the gas-phase oxidative addition Co(CH2CHCH2)(CO)2 + HI → CoH(CH2CHCH2)I(CO)2
functional: ωB97X-D3(BJ)
remark: a species has a lower, rearranged form; the path may end in a higher isomer of the product
Hirshfeld charge of the cobalt atom in the product: 0.01 e